According to PBEsol on HSE06 geometries, the Ga_As defect in ZB gallium arsenide (charge -1, spin 1/2, about C3v symmetry, nucleus: As with 4 Ga at 2.45 to 2.46 Å, 8.09 Å from the atom with the most spin, mean of 3 alike) has a ⁷⁵As NQCC of 2.30 MHz and a site spin magnetisation (Voronoi-cell integration) of 0.016 electrons.